Simulation summary

With r2SCAN+rVV10, we obtain for a LaCd(110)/CaZrO3(010) stack, coincidence cell 2 (remark: this method failed a lab check: work of separation) a W_sep of 1.53 J m-2.
With r²SCAN, we obtain for Nb2Ni2Si3 (space group Cmcm) a cell volume per atom of 13.6 Å3/atom.
Calculations on P63/mmc Ti(10-10) on Cmcm HfGe2(001) with r2SCAN+rVV10 yield a W_sep of 3.62 J m-2, a smallest cross-interface atomic separation of 2.49 Å and a CPD of -0.287 eV.
With r2SCAN+rVV10, we obtain for Pa-3 PtP2(100) on Pm-3m BaSnO3(100) a W_sep of 2.50 J m-2, a smallest cross-interface atomic separation of 1.59 Å and a dipole-induced potential shift at the interface of 1.45 eV.
Calculations on SrMg2Sb2(0001) on top of CuGaSe2(110) with r2SCAN+rVV10 with HSE06 band edges yield a valence band step from CuGaSe2 to SrMg2Sb2 of 0.367 eV and a conduction band step from CuGaSe2 to SrMg2Sb2 of 0.298 eV.
Calculations on the PbTiO3/LaGaO3 interface, coherently strained to (001)-oriented K0.5Ag0.5Ta0.75Sb0.25O3 with a dielectric-dependent hybrid with spin–orbit coupling (remark: this method failed a lab check: barrier for electrons) yield a conduction band step from PbTiO3 to LaGaO3 of 2.02 eV.
With HSE06 with r2SCAN's spin-orbit shift, we obtain for the LaOCl/PtS2 vdW heterojunction a calculated bandgap of PtS2 of 2.62 eV and a calculated bandgap of LaOCl of 5.90 eV.
With r2SCAN+rVV10 with HSE06 band edges, we obtain for LiC(101) on top of WSe2(0001) a valence band step from WSe2 to LiC of -1.38 eV and a conduction band step from WSe2 to LiC of 1.85 eV.
With r2SCAN+rVV10 with HSE06 band edges, we obtain for a film of Pt(111) on BeSe(110), coincidence cell 2 (remark: this method failed a lab check: a barrier's change between two metals on one substrate) a φ_Bn of 1.73 eV and a φ_Bp of 1.61 eV.
With a dielectric-dependent hybrid with spin–orbit coupling, we obtain for the KTaO3/BaTiO3 interface, coherently strained to (001)-oriented SrZr0.75Hf0.25O3 a valence band step from BaTiO3 to KTaO3 of -0.240 eV, a calculated bandgap of KTaO3 of 3.54 eV and a calculated bandgap of BaTiO3 of 3.02 eV.
With r2SCAN+rVV10, we obtain for a Co2Si(100)/InTaO4(010) stack (remark: this method failed a lab check: work of separation) a W_sep of 2.19 J m-2.
Calculations on the Mo(100)/single-layer antimonene junction with r2SCAN+rVV10 (remark: the sheet didn't stay whole) yield an energy per unit area to separate the interface into unrelaxed slabs of 4.41 J m-2, an interface distance d of 1.85 Å, a WF of the contact of 3.93 eV and a ΔE_vac on adding the sheet of 0.512 eV.
Calculations on a ScAlN2(110) [wurtzite (10-10)]/Si(110) stack, coincidence cell 2 with r2SCAN+rVV10 yield a W_sep of 2.12 J m-2, a smallest cross-interface atomic separation of 1.80 Å and a dipole-induced potential shift at the interface of -2.43 eV.
Calculations on a Mg(10-10)/RuO2(110) stack with r2SCAN+rVV10 yield a W_sep of 3.34 J m-2, a smallest cross-interface atomic separation of 1.90 Å and a CPD of -1.83 eV.
With r2SCAN+rVV10, we obtain for P-3m1 Pr2O2Se(0001) on I-42d CuInSe2(101) a W_sep of 0.535 J m-2, a smallest cross-interface atomic separation of 2.11 Å and a dipole-induced potential shift at the interface of -0.844 eV.
With r2SCAN+rVV10, we obtain for a Pd13Te3(100)/NbO(100) stack a W_sep of 3.69 J m-2, a smallest cross-interface atomic separation of 2.42 Å and a CPD of 1.65 eV.
With r²SCAN, we obtain for 4H-SiC with a MgTiO3 overlayer (remark: a learned potential made the glass) an insulator density of 3.36 g/cc and an ion-clamped dielectric constant of the insulator of 3.92.
With r2SCAN+rVV10 with HSE06 band edges, we obtain for F-43m BeSe(111)A on Fd-3m Ge(111), fit 4 a valence band step from Ge to BeSe of -1.47 eV and a conduction band step from Ge to BeSe of 1.20 eV.
Calculations on P-6m2 NbN(10-12) on Fm-3m Tl2PtCl6(100) with r2SCAN+rVV10 with HSE06 band edges (remark: this method failed a lab check: a barrier's change between two metals on one substrate) yield a φ_Bn of 0.364 eV and a φ_Bp of 2.20 eV.
Calculations on Fm-3m Pt(111) on R-3c Ga2O3(0001) with r2SCAN+rVV10 with HSE06 band edges (remark: this method failed a lab check: a barrier's change between two metals on one substrate) yield a φ_Bn of 1.87 eV and a φ_Bp of 2.77 eV. Experiment gives Pt on Ga2O3 (β) a Schottky barrier for electrons of 1.2 eV (single crystal, n-type, unintentionally doped).
Calculations on the In(001)/single-layer PdSe2 junction with r2SCAN+rVV10 with HSE06 band edges (remark: the sheet didn't stay whole; this method failed a lab check: a barrier's change between two contacts, against spectra) yield a φ_Bn of 0.635 eV and a φ_Bp of 1.61 eV.
With r2SCAN+rVV10, we obtain for a Sr3BiN(110)/Ho2O2Se(01-11) stack a W_sep of 0.422 J m-2, a smallest cross-interface atomic separation of 2.56 Å and a dipole-induced potential shift at the interface of -0.661 eV.
With r2SCAN+rVV10, we obtain for P42/mnm IrO2(100) on Pn-3m SiC2N4(110) a smallest cross-interface atomic separation of 1.62 Å and a dipole-induced potential shift at the interface of 0.984 eV.
With r2SCAN+rVV10, we obtain for a CaGa4O7(20-1)/BaCl2(001) stack a W_sep of 0.664 J m-2, a smallest cross-interface atomic separation of 2.34 Å and a dipole-induced potential shift at the interface of 1.29 eV.